Calculated properties

Hf4Zr3N8 (C2/m) | r²SCAN | electronic DOS in a window of about ±0.4 eV centered on the Fermi energy 0.196 states/eV per atom